Q: What does PBEsol+DMFT give for MnSn2TaO8 [Cmmm]?
A: The largest persistent d-electron local moment in the paramagnet is 3.921 μ_B and the maximum equal-time d-shell moment is 3.992 μ_B.